Computed values

We ran r2SCAN+rVV10 on Rb2LaUSe4 in P2/m and found that its electrons per atom (filled shells, U 5f) is 3.2, its band centre from the valence band top (filled shells, U 5f) is -0.28 eV, its electrons per atom (filled shells, Se 4p) is 4.8 and its band centre from the valence band top (filled shells, Se 4p) is -3.21 eV.
When Cs2Li2US4 in C2/m is calculated with r2SCAN+rVV10, the electrons per atom (filled shells, Cs 5p) is 5.9, the band centre from the valence band top (filled shells, Cs 5p) is -9.37 eV, the electrons per atom (filled shells, U 6d) is 2.4, the electrons per atom (filled shells, U 5f) is 2.9, the band centre from the valence band top (filled shells, U 5f) is -1.11 eV and the electrons per atom (filled shells, S 3p) is 4.9.
When CoBe12 in No. 139 is calculated with DFT (r2SCAN), the electrons per atom (filled shells, Co 3d) is 7.9 and the band centre from the Fermi level (filled shells, Co 3d) is -2.00 eV.
When Zr3RhO in Cmcm is calculated with DFT (r2SCAN), the electrons per atom (filled shells, Zr 4d) is 2.9, the band centre from the Fermi level (filled shells, Zr 4d) is -2.23 eV, the electrons per atom (filled shells, Rh 4d) is 8.2, the band centre from the Fermi level (filled shells, Rh 4d) is -3.18 eV, the electrons per atom (filled shells, O 2p) is 4.9 and the band centre from the Fermi level (filled shells, O 2p) is -6.98 eV.
We ran DFT (r2SCAN) on Sr2CeTa2N6 in I4/mmm and found that its electrons per atom (filled shells, N 2p) is 4.2 and its band centre from the valence band top (filled shells, N 2p) is -2.34 eV.
We ran r2SCAN+U on Na3NpBr6 in P21/c and found that its electrons per atom (filled shells, Np 6d) is 1.7, its electrons per atom (filled shells, Np 5f) is 4.2, its band centre from the valence band top (filled shells, Np 5f) is -0.35 eV, its electrons per atom (filled shells, Br 4p) is 5.5 and its band centre from the valence band top (filled shells, Br 4p) is -2.46 eV.
When Ti2Ni2Pt2ZnAl in No. 115 is calculated with DFT (r2SCAN), the electrons per atom (filled shells, Zn 3d) is 10, the band centre from the Fermi level (filled shells, Zn 3d) is -7.51 eV, the electrons per atom (filled shells, Al 3p) is 2.6 and the band centre from the Fermi level (filled shells, Al 3p) is -4.07 eV.
When CuRhTeO6 in No. 15 is calculated with r2SCAN+U, the electrons per atom (filled shells, Te 5p) is 1.2, the band centre from the Fermi level (filled shells, Te 5p) is -6.45 eV, the electrons per atom (filled shells, O 2p) is 4.9 and the band centre from the Fermi level (filled shells, O 2p) is -3.79 eV.
When Y2MgIrO6 in P21/c is calculated with DFT (r2SCAN), the electrons per atom (filled shells, Y 4d) is 1.2, the band centre from the valence band top (filled shells, Y 4d) is -4.36 eV, the electrons per atom (filled shells, Ir 5d) is 6.7, the band centre from the valence band top (filled shells, Ir 5d) is -3.53 eV, the electrons per atom (filled shells, O 2p) is 5.0 and the band centre from the valence band top (filled shells, O 2p) is -3.89 eV.
We ran DFT (r2SCAN) on La2Pd4GaSn3 in No. 115 and found that its electrons per atom (filled shells, Sn 5p) is 2.7 and its band centre from the Fermi level (filled shells, Sn 5p) is -2.75 eV.
We ran DFT (r2SCAN) on antiperovskite Ca3BiN in No. 221 and found that its electrons per atom (filled shells, Bi 6s) is 1.8, its band centre from the valence band top (filled shells, Bi 6s) is -10.52 eV, its electrons per atom (filled shells, Bi 6p) is 4.9, its band centre from the valence band top (filled shells, Bi 6p) is -2.00 eV, its electrons per atom (filled shells, N 2p) is 4.9 and its band centre from the valence band top (filled shells, N 2p) is -1.66 eV.
When Ca2Au3ZnGa4 in No. 115 is calculated with DFT (r2SCAN), the electrons per atom (filled shells, Ga 4p) is 2.7 and the band centre from the Fermi level (filled shells, Ga 4p) is -3.04 eV.
When C24H28LiN8S4Sm in I-4 is calculated with r2SCAN+rVV10, the electrons per atom (filled shells, H 1s) is 0.6, the band centre from the valence band top (filled shells, H 1s) is -5.50 eV, the electrons per atom (filled shells, S 3p) is 4.4 and the band centre from the valence band top (filled shells, S 3p) is -1.41 eV.
When Pa2NiSi3 in Pmm2 is calculated with DFT (r2SCAN), the electrons per atom (filled shells, Si 3p) is 2.6 and the band centre from the Fermi level (filled shells, Si 3p) is -3.70 eV.
When Ni2PdGa2 in P4/mbm is calculated with DFT (r2SCAN), the electrons per atom (filled shells, Ni 3d) is 8.9, the band centre from the Fermi level (filled shells, Ni 3d) is -1.89 eV, the electrons per atom (filled shells, Pd 4d) is 9.3, the band centre from the Fermi level (filled shells, Pd 4d) is -2.91 eV, the electrons per atom (filled shells, Ga 4s) is 1.1 and the band centre from the Fermi level (filled shells, Ga 4s) is -7.38 eV.
We ran r2SCAN+U on BiCuNpO6 in Cc and found that its electrons per atom (filled shells, Bi 6s) is 1.8, its band centre from the valence band top (filled shells, Bi 6s) is -8.31 eV, its electrons per atom (filled shells, Bi 6p) is 1.1, its band centre from the valence band top (filled shells, Bi 6p) is -4.20 eV, its electrons per atom (filled shells, Cu 3d) is 9.2 and its band centre from the valence band top (filled shells, Cu 3d) is -3.67 eV.
We ran DFT (r2SCAN) on HfRh2 in Pnma and found that its electrons per atom (filled shells, Hf 5d) is 2.8, its band centre from the Fermi level (filled shells, Hf 5d) is -3.05 eV, its electrons per atom (filled shells, Rh 4d) is 8.3 and its band centre from the Fermi level (filled shells, Rh 4d) is -2.63 eV.
We ran DFT (r2SCAN) on CaCo5Zn7 in No. 44 and found that its electrons per atom (filled shells, Co 3d) is 7.9, its band centre from the Fermi level (filled shells, Co 3d) is -2.29 eV, its electrons per atom (filled shells, Zn 3d) is 10 and its band centre from the Fermi level (filled shells, Zn 3d) is -7.49 eV.
We ran r2SCAN+rVV10 on C18H38FeN14Ni in P-1 and found that its electrons per atom (filled shells, N 2p) is 3.8, its band centre from the valence band top (filled shells, N 2p) is -5.22 eV, its electrons per atom (filled shells, H 1s) is 0.6 and its band centre from the valence band top (filled shells, H 1s) is -6.71 eV.
When HgCd4S5 in No. 160 is calculated with r2SCAN+rVV10, the electrons per atom (filled shells, Hg 5d) is 10, the band centre from the valence band top (filled shells, Hg 5d) is -6.21 eV, the electrons per atom (filled shells, Cd 4d) is 10, the band centre from the valence band top (filled shells, Cd 4d) is -7.82 eV, the electrons per atom (filled shells, S 3p) is 5.2 and the band centre from the valence band top (filled shells, S 3p) is -2.29 eV.
When La12Co5Sn in No. 71 is calculated with DFT (r2SCAN), the electrons per atom (filled shells, La 5d) is 2.3, the band centre from the Fermi level (filled shells, La 5d) is -1.55 eV, the electrons per atom (filled shells, La 4f) is 0.2, the band centre from the Fermi level (filled shells, La 4f) is -1.30 eV, the electrons per atom (filled shells, Co 3d) is 7.9 and the band centre from the Fermi level (filled shells, Co 3d) is -1.72 eV.
When Y5Ga2Al in No. 140 is calculated with DFT (r2SCAN), the electrons per atom (filled shells, Al 3p) is 2.7 and the band centre from the Fermi level (filled shells, Al 3p) is -1.41 eV.
We ran DFT (r2SCAN) on CsLaSiO4 in No. 11 and found that its electrons per atom (filled shells, Cs 5p) is 5.9, its band centre from the valence band top (filled shells, Cs 5p) is -6.51 eV, its electrons per atom (filled shells, La 5d) is 1.1, its band centre from the valence band top (filled shells, La 5d) is -2.15 eV, its electrons per atom (filled shells, La 4f) is 0.2 and its band centre from the valence band top (filled shells, La 4f) is -1.23 eV.
When Cu5Si (pentacopper silicide) in No. 189 is calculated with DFT (r2SCAN), the electrons per atom (filled shells, Cu 3d) is 9.8, the band centre from the Fermi level (filled shells, Cu 3d) is -3.48 eV, the electrons per atom (filled shells, Si 3p) is 3.5 and the band centre from the Fermi level (filled shells, Si 3p) is -4.65 eV.